Simulation summary

According to DFT (r2SCAN), ZnAl2O4 spinel (space group Fd-3m) (remark: the highest polar mode's) has a long-wavelength transverse optical (TO) phonon frequency of 657 cm⁻¹.
At the B3LYP level, CsCl-type caesium iodide shows a long-wavelength transverse optical (TO) phonon frequency of 40.0 cm⁻¹. Experiment gives CsI (Pm-3m) a zone-centre TO phonon of 62 cm⁻¹ (infrared reflectivity oscillator fit).
According to r²SCAN+rVV10, harmonic, rock-salt tin monotelluride (remark: negative for an imaginary frequency, though its stability isn't settled) has a long-wavelength transverse optical (TO) phonon frequency of -30.5 cm⁻¹. When it is measured, the zone-centre TO phonon is 3.2 meV (rock salt, 4 K).
According to vdW-DF-cx, NaCl-type potassium bromide has a long-wavelength transverse optical (TO) phonon frequency of 113 cm⁻¹. In the lab, KBr (Fm-3m) shows a zone-centre TO phonon of 116 cm⁻¹ (single crystal).
At the DFT (PBE) level, gray tin (elemental tin) shows a long-wavelength transverse optical (TO) phonon frequency of 172 cm⁻¹ and a long-wavelength LO phonon frequency ωLO of 172 cm⁻¹. In experiments on it, the zone-centre TO phonon is 5.897 THz (α (diamond)) and the zone-centre LO phonon is 197 cm⁻¹ (α, 300 K).
According to DFT (r2SCAN), chalcopyrite ZnSnP2 (space group I-42d) (remark: the highest polar mode's) has a long-wavelength transverse optical (TO) phonon frequency of 356 cm⁻¹.
At the LAK level, CsCl-type thallous chloride shows a long-wavelength transverse optical (TO) phonon frequency of 46.8 cm⁻¹. In the lab, TlCl (Pm-3m) shows a zone-centre TO phonon of 63 cm⁻¹ (infrared reflectivity oscillator fit).
According to r²SCANh, zinc-blende cadmium(II) telluride has a long-wavelength transverse optical (TO) phonon frequency of 137 cm⁻¹. Experimentally, CdTe (F-43m) has a zone-centre TO phonon of 140 cm⁻¹ (cubic).
At the PBE+D3 level, ZnCo2O4 (zinc cobaltite) (space group Fd-3m) (remark: the highest polar mode's) shows a long-wavelength transverse optical (TO) phonon frequency of 628 cm⁻¹.
According to RPBE, K3YF6 (potassium hexafluoroyttrate) (space group P2_1/c) (remark: the highest polar mode's) has a long-wavelength transverse optical (TO) phonon frequency of 368 cm⁻¹.
According to B3LYP, zinc-blende InP (space group F-43m) has a long-wavelength transverse optical (TO) phonon frequency of 287 cm⁻¹. As measured, it has a zone-centre TO phonon of 307 cm⁻¹ (300 K).
At the r²SCAN+rVV10 level, cubic strontium dichloride shows a long-wavelength transverse optical (TO) phonon frequency of 147 cm⁻¹. When it is measured, the zone-centre TO phonon is 141 cm⁻¹ (fluorite, single crystal, infrared).
According to BLYP, monoclinic GaTe (space group C2/m) (remark: it relaxed far from the starting structure; the highest polar mode's) has a long-wavelength transverse optical (TO) phonon frequency of 244 cm⁻¹.
At the r²SCAN+rVV10 level, tetragonal magnesium difluoride (remark: the highest polar mode's) shows a long-wavelength transverse optical (TO) phonon frequency of 471 cm⁻¹.
According to r²SCAN+D4, rock-salt barium monoxide (space group Fm-3m) has a long-wavelength transverse optical (TO) phonon frequency of 106 cm⁻¹. Measurements on it find a zone-centre TO phonon of 132 cm⁻¹ (cubic).
According to revPBE, calcite-type ferric borate (space group R-3c) (remark: the highest polar mode's) has a long-wavelength transverse optical (TO) phonon frequency of 1133 cm⁻¹.
At the revPBE level, normal spinel ZFO (remark: the highest polar mode's) shows a long-wavelength transverse optical (TO) phonon frequency of 449 cm⁻¹.
At the PBE0 level, delafossite CuInO2 (space group R-3m) (remark: the highest polar mode's) shows a long-wavelength transverse optical (TO) phonon frequency of 614 cm⁻¹.
At the r²SCAN0 level, ZnWO4 (space group P2/c) (remark: the highest polar mode's) shows a long-wavelength transverse optical (TO) phonon frequency of 908 cm⁻¹.
According to DFT (LDA), CsCl-type thallous bromide has a long-wavelength transverse optical (TO) phonon frequency of 47.1 cm⁻¹. In the lab, it shows a zone-centre TO phonon of 43 cm⁻¹ (table mostly at 300 K).
According to RPBE, cubic BZO (remark: the highest polar mode's) has a long-wavelength transverse optical (TO) phonon frequency of 447 cm⁻¹.
At the LAK level, InTe (indium(II) telluride) (space group Fm-3m) shows a long-wavelength transverse optical (TO) phonon frequency of 57.5 cm⁻¹.
At the BLYP level, zircon-type lutetium vanadate (remark: the highest polar mode's) shows a long-wavelength transverse optical (TO) phonon frequency of 776 cm⁻¹.
At the PBEsol+U, on the crystal relaxed again in that level, spinel zinc chromite (remark: the highest polar mode's) shows a long-wavelength transverse optical (TO) phonon frequency of 606 cm⁻¹.
At the BLYP level, calomel (dimercury dichloride) (remark: the highest polar mode's) shows a long-wavelength transverse optical (TO) phonon frequency of 237 cm⁻¹.
According to vdW-DF3-opt2, zinc-blende gallium(III) arsenide (space group F-43m) has a long-wavelength transverse optical (TO) phonon frequency of 256 cm⁻¹. In the lab, it shows a zone-centre TO phonon of 266 cm⁻¹ (infrared absorption maximum).
According to hybrid DFT (HSE06), alpha′-gallium sesquisulfide (space group Cc) (remark: the highest polar mode's) has a long-wavelength transverse optical (TO) phonon frequency of 410 cm⁻¹. Experimentally, Ga2S3 (γ, F-43m) has a zone-centre TO phonon of 9.45 THz (298 K, infrared reflectivity).
According to vdW-DF3-opt2, cubic ZrO2 (space group Fm-3m) has a long-wavelength transverse optical (TO) phonon frequency of 246 cm⁻¹. In experiments on ZrO2 (Fm-3m), the zone-centre TO phonon is 354 cm⁻¹ (fluorite).
At the DFT (PBEsol) level, rock-salt CoO (space group Fm-3m) (remark: the mean of the levels into which its lower symmetry splits it) shows a long-wavelength transverse optical (TO) phonon frequency of 361 cm⁻¹. Measurements on it find a zone-centre TO phonon of 349 cm⁻¹ (infrared).
At the MS2 level, perovskite KMgF3 (space group Pm-3m) (remark: the highest polar mode's) shows a long-wavelength transverse optical (TO) phonon frequency of 469 cm⁻¹.
According to PET-MAD, harmonic, on a structure that the potential relaxed and DFT didn't, rock-salt MgS (space group Fm-3m) has a long-wavelength transverse optical (TO) phonon frequency of 241 cm⁻¹. In the lab, MgS (Fm-3m) shows a zone-centre TO phonon of 237 cm⁻¹ (NaCl type).
According to r²SCAN+D4, α-caesium chloride has a long-wavelength transverse optical (TO) phonon frequency of 98.2 cm⁻¹. In experiments on CsCl (Pm-3m), the zone-centre TO phonon is 99 cm⁻¹ (infrared reflectivity oscillator fit).